Formula  Case  Method  Si-C bond distance (bond to the leaving group) [angstrom]  abs(ν_imag) [1/cm]
second transition state in the aqueous oxidation of the Si-C bond of Si(OSiH3)2(OH)-CH3 (a cluster model of a low-k organosilicate) by peracetic acid  3 further explicit waters, etchant at 1 mol/L, multistep oxidation; at this point: C-O forms, Si-C breaks, O-O breaks and 3 H transfers  B3LYP-D4/C-PCM  2.037  516
third transition state in the aqueous cleavage of the Si-C bond of Si(OH)F2-CH2SiH3 (a cluster model of SiC or SiCO) by two HF  3 further explicit waters, etchant at 1 mol/L, its parts already together, associative path; at this point: Si-C breaks and 3 H transfers  B3LYP-D4/C-PCM  2.077  1233